Computed values

At the r2SCAN+rVV10 level, monoclinic (P21/c) HfO2 with Mg on 3.12% of the cation sites and W on 3.12% of the cation sites (stress-free, one quasi-random Hf30MgWO64 cell) shows a Bader charge of Mg (average) of 1.78 e, a Bader charge of Hf (average) of 2.72 e, a Bader charge of W (average) of 3.14 e and a Bader charge of O (average) of -1.35 e.